DFT (r2SCAN) run on clean Si(100) surface with the p(2×2) buckled-dimer reconstruction, one impact of a neutral 50 eV Xe atom, at normal incidence, aiming point 0.1 Å from the highest Si atom, line of incidence 0.10 Å from surface Si and 1.82 Å from Si at a depth of 1.4 Å, substrate at 0 K, when the force on the projectile peaks (remark: not checked against measurements; one trajectory, not a mean) finished: potential energy with respect to the substrate at rest and the projectile at infinite separation = 8.47 eV
DD-r²SCAN run on cubic gallium phosphide, complex of an O-on-P substitution and a Mg-on-Ga substitution, most stable geometry for each charge state (remark: not checked against measurements) finished: relaxation volume in charge state -1 with the Fermi level at the valence band maximum = -7.4 Å³, relaxation volume for q = -1, EF at the CBM = -4.5 Å³, (dE_f/dε_∥)_min over orientations, (001) biaxial strain, tension positive, q = -1, EF = E_VBM = 23 meV/%, largest (most positive) strain derivative of the formation energy among defect orientations, (001) biaxial tension, charge state -1, Fermi level at the valence band maximum = 98 meV/%, strain derivative of the defect formation energy for uniaxial stress along [110] (tensile strain positive), charge state -1, EF at the VBM, minimum over defect orientations = -28 meV/%, max ∂E_form/∂ε for [110] uniaxial stress, tension positive, maximum taken over orientations, charge state q = -1, εF = VBM = 76 meV/%
PW6B95-D3(BJ)//ωB97X-D3(BJ) run on reactant complex of the gas-phase abstraction Cu(acac)2 + O → Cu(CH3C(O)CHC(CH2)O)(acac) + OH, quartet; acac: acetylacetonate (remark: not checked against measurements) finished: ΔH_298 with respect to the isolated reactants = -11.3 kJ mol⁻¹
optB88-vdW//rev-vdW-DF2 run on reaction Hf(N(CH3)2)(NH3)(Cp)* → Hf(N(CH3)2)(Cp)* + NH3* on Hf/N-terminated HfN(100) (remark: this method puts whole depositions too far uphill) finished: ΔE_rxn (species adsorbed separately) = -0.93 eV
DFT (r2SCAN) run on amorphous In-Ga-Zn oxide (In:Ga:Zn = 5:1:3), In atom (bonded to 5 O; 2.30 Å from the defect) at an O vacancy (charge +2; the missing O was bonded to 2 In and 2 Zn; nearest metals In at 2.3 Å, In at 2.5 Å, Zn at 2.5 Å, Zn at 2.7 Å and Zn at 2.8 Å) (remark: such values missed their lab check, which had only other elements; a learned potential made the glass; includes a lasting rearrangement of the glass; the sign means little, as η is near 1) finished: ¹¹⁵In nuclear quadrupole coupling constant (C_Q) = 189 MHz, η (EFG) = 0.92
DFT (r2SCAN) run on non-crystalline In–Ga–Zn oxide with [In]:[Ga]:[Zn] = 4:2:3, Ga atom (neighbours O at 1.82, 1.87 and 1.89 Å; H at 1.58 Å; nearest metal Zn at 3.20 Å; 1.58 Å from the defect) at an O vacancy with one H 3.4 Å away (charge -1; as H on metal; the missing O was bonded to 1 In, 1 Ga and 2 Zn; the metals nearest to the vacant site are In at 1.4 Å, In at 2.1 Å, In at 2.1 Å, Zn at 3.0 Å and Ga at 3.4 Å) (remark: such values missed their lab check; a learned potential made the glass; metals trap two of the electrons, and in HSE06 such forms are almost never as stable as charge +1) finished: C_Q(⁷¹Ga) = 17.4 MHz, η (EFG) = 0.66
r²SCAN+rVV10 run on amorphous Si3N4 with F and NH surface densities of 4.3 and 4.3 nm⁻², respectively, etch step ClF3(g) → ClF2 (on a further N) + F (on the site's own Si), with none of the surface's bonds parted (the first reaction of ClF3 near the Si-N back bond of (*N)SiF3; once the site has reacted with 2 HF), one Si whose initial neighbour distances are F 1.57, F 1.58, F 1.58, N 1.67 Å, in a 1.16 nm² cell (remark: one patch of a glass that a learned potential made; one site of one small amorphous model; the surface is metastable, as it has a lower form) finished: ZPE correction to Ea (adsorbed state → TS) = 0.00 eV, transition-state ZPVE relative to that of the separated reactants = 0.02 eV, ΔE_ZPE of adsorption into the pre-reaction state = 0.02 eV
G0W0@ωB97X-D3(BJ)//ωB97X-D3(BJ) run on gaseous Cr(C2Me2)(CO)4, name: (2-butyne)tetracarbonylchromium (remark: not checked against measurements) finished: ionisation energy of occupied level 1, counted from the highest, degenerate levels grouped = 7.5 eV, ionisation energy of occupied level 2, counted from the highest, degenerate levels grouped = 8.0 eV, ionisation energy of occupied level 3, counted from the highest, degenerate levels grouped = 9.1 eV, ionisation energy of occupied level 4, counted from the highest, degenerate levels grouped = 10.3 eV, ionisation energy of occupied level 5, counted from the highest, degenerate levels grouped = 10.4 eV, ionisation energy of occupied level 6, counted from the highest, degenerate levels grouped = 13.7 eV
r²SCAN+rVV10//rev-vdW-DF2 run on elementary step BH2OC(CH3)(CHC(CH3)(O))(ads) → acac(ads) + BH2(ads) on the Rh(100) surface, acac: acetylacetonate (remark: not checked against measurements; a lower, chelated state may have been missed) finished: ΔE_rxn (species adsorbed separately) = -0.66 eV
DFT (r2SCAN) run on defect complex of N_O and H near the interface of amorphous HfO2 on amorphous In2O3, 0.6 Å into the a-In2O3 from interface 1 (remark: one site in one model; includes a wider rearrangement of the stack; the passivant doesn't stay bonded at the defect; its depth differs with its charge; not checked against measurements) finished: detachment energy of hydrogen as a free atom, with the charge state staying at +1 = 4.33 eV
DFT (r2SCAN) run on β-Ga2O3 (C2/m) with La on 1.67% of the Ga sites (6.3×10²⁰ cm⁻³), periodic array of neutral dopants, site beside 6 O, at the undoped r2SCAN lattice, no spin-orbit coupling (remark: not checked against measurements) finished: VBM energy of the doped crystal relative to the pristine VBM, after alignment at the host cores = 0.000 eV, spectral weight retained by the valence band edge = 94 %, La contribution to the valence band maximum = 0.3 %, conduction-band shift ΔEc relative to the undoped crystal, aligned at the host cores = 0.072 eV, Bloch spectral weight of the CB edge = 95 %, CBM weight on La = 0.2 %
HSE06 + transition-state theory with r²SCAN prefactors run on O at an interstitial site in amorphous In-Ga-Zn oxide (In:Ga:Zn = 2:1:1 at. ratio), per-site values, averaged (remark: a learned potential made the glass; not checked against measurements; it may sooner change its charge at most sites; a lower hop is often missed) finished: log10 of the lowest-barrier hop rate per second, charge 0, O-O bond passing to another pair of O, at 100 °C = -5.8, log10 of the lowest-barrier hop rate per second, charge 0, O-O bond passing to another pair of O, at 250 °C = -0.4, log10 of the lowest-barrier hop rate per second, charge 0, O-O bond passing to another pair of O, at 400 °C = 2.6
hybrid DFT (HSE06) run on interstitial H near the Si2N2O/Si(001) interface, 8.4 Å from interface 1 into the Si, q = +1: bonded to 2 Si, q = -1: bonded to 1 Si (remark: one site in one model) finished: total spin magnetization in charge state +1 = 0.00 μB, d_min of the H atom (bond to Si, q = +1) = 1.596 Å, net atomic charge on the H atom from IAO population analysis, charge state +1 = -0.12 e
rev-vdW-DF2 run on single O atom on the (110) facet of RhAl terminated by both Al and Rh, precovered with 5.9 O per square nanometre, surface cell area 1.01 nm² finished: smallest bond length between O of the adsorbate and Al of the surface = 1.79 Å, smallest bond length between O of the adsorbate and Rh of the surface = 2.27 Å
PBEsol on r²SCAN geometries run on Ti2AlC (space group P63/mmc), W migration by the interstitial mechanism (remark: not checked against measurements; a lower, disordered structure isn't counted) finished: true interstitial energy above the ground-state configuration on a host lattice site = 0.16 eV
DFT (r2SCAN) run on SiGe (F-43m) with V on 1.56% of the Si sites (3.7×10²⁰ cm⁻³), ordered alloy, periodic array of neutral dopants, at the undoped r2SCAN lattice, no spin-orbit coupling (remark: not checked against measurements) finished: VBM energy of the doped crystal relative to the pristine VBM, after alignment at the host cores = -0.026 eV, spectral weight retained by the valence band edge = 93 %, V contribution to the valence band maximum = 6.2 %, valence band edge spin splitting (minority minus majority) = 0.067 eV, conduction-band shift ΔEc relative to the undoped crystal, aligned at the host cores = 0.027 eV, Bloch spectral weight of the CB edge = 91 %